crystal  symmetry  case  functional  remark  principal ²⁹Si hyperfine value (smallest in size) [MHz]  principal ²⁹Si hyperfine value (middle in size) [MHz]  principal ²⁹Si hyperfine value (largest in size) [MHz]
4H-SiC  P6₃mc, hexagonal  indium at the silicon position, 4H polytype, charge 0, spin 1/2, on the hexagonal site of Si, about C1 symmetry, nucleus: Si with 4 C at 1.86 to 1.89 Å, 5.01 Å from the atom with the most spin  hybrid DFT (HSE06)  rough, as it's sensitive to the k-mesh; the isotropic part lacks core polarization  13.8  22.0  22.7
Si  -  complex formed by aluminum at a substitutional site and chromium at an interstitial site, charge 0, spin 5/2, about C3v symmetry, nucleus: Si with 3 Si at 2.34 to 2.39 Å, 1 Al at 2.48 Å and 1 Cr at 2.73 Å, 2.73 Å from the atom with the most spin, mean of 3 alike  hybrid DFT (HSE06)  the isotropic part lacks core polarization  -1.90  2.47  3.07
β-Si₃N₄  P6₃/m, hexagonal  titanium at an interstitial site, charge 0, spin 1, about Ci symmetry, nucleus: Si with 4 N at 1.74 to 1.76 Å, 2.71 Å from the atom with the most spin, mean of 2 alike  hybrid DFT (HSE06)  this charge is never the stable one; the isotropic part lacks core polarization  10.1  10.5  13.6
quartz (SiO₂)  P3₂21, trigonal  complex formed by a vacancy on the oxygen sublattice and a vacancy on the oxygen sublattice, charge -1, spin 1/2, about C2 symmetry, nucleus: Si with 2 O at 1.68 Å and 2 Si at 2.53 Å, with the most spin  hybrid DFT (HSE06)  the isotropic part lacks core polarization  -579  -599  -684
sinoite (Si₂N₂O)  -  nitrogen antisite on the oxygen site, charge 0, spin 1/2, about Cs symmetry, nucleus: Si with 4 N at 1.70 to 1.72 Å, 1.7 Å from the atom with the most spin, mean of 2 alike  hybrid DFT (HSE06)  the isotropic part lacks core polarization  30.8  33.3  34.0
ZnO  -  complex formed by silicon at the zinc position and a vacancy on the zinc sublattice, charge +2, spin 1, about Cs symmetry, nucleus: Si with 4 O at 1.62 to 1.68 Å, part of the defect, 4.85 Å from the atom with the most spin  hybrid DFT (HSE06)  the isotropic part lacks core polarization  -0.12  0.19  0.21
zinc-blende Si₀.₅Ge₀.₅  -  vacancy on the silicon sublattice, an ordered alloy, charge +1, spin 1/2, about C3v symmetry, nucleus: Si with 4 Ge at 2.40 to 2.41 Å, 9.82 Å from the atom with the most spin, mean of 3 alike  hybrid DFT (HSE06)  sensitive to the k-mesh; rough, as it's sensitive to the k-mesh; the isotropic part lacks core polarization  -1.09  -1.13  -3.58